{"formula": "OsAl2", "sg": "I4/mmm", "xc": "r²SCAN0", "theoretical smallest direct gap [eV]": 2.858}
{"formula": "TlLuS2", "sg": "R-3m", "xc": "HSE06", "theoretical smallest direct gap [eV]": 3.229}